{"formula": "zircon-type ZrSiO4", "case": "Y substitutional on Zr adjacent to H at an interstitial site, C1-symmetric defect with net charge 0", "xc": "PBEsol at r²SCAN's lattice", "remark": "the structure may be metastable in r2SCAN", "H–O bond length at the defect [Å]": 1.021, "H···A distance (A = nearest acceptor faced by the defect H, here O) [Å]": 1.762}
{"formula": "o-HfO2", "sg": "Pca21, orthorhombic", "case": "Ti substitutional on Hf adjacent to H at an interstitial site, C1-symmetric defect with net charge 0", "xc": "r2SCAN", "H–O bond length at the defect [Å]": 0.971, "H···A distance (A = nearest acceptor faced by the defect H, here O) [Å]": 2.074, "net spin magnetic moment [Bohr magnetons]": 1}
{"formula": "A-type La2O3", "case": "Y substitutional on La adjacent to H at an interstitial site, C1-symmetric defect with net charge +1", "xc": "PBEsol at r²SCAN's lattice", "H–O bond length at the defect [Å]": 1.000, "H···A distance (A = nearest acceptor faced by the defect H, here O) [Å]": 1.857}
{"formula": "tetragonal SrTiO3", "case": "Sr vacancy adjacent to H at an interstitial site, q = -1, point group Cs", "xc": "RPBE at r²SCAN's lattice", "remark": "the perfect host has unstable modes in r2SCAN", "H–O bond length at the defect [Å]": 0.972, "H···A distance (A = nearest acceptor faced by the defect H, here O) [Å]": 2.589}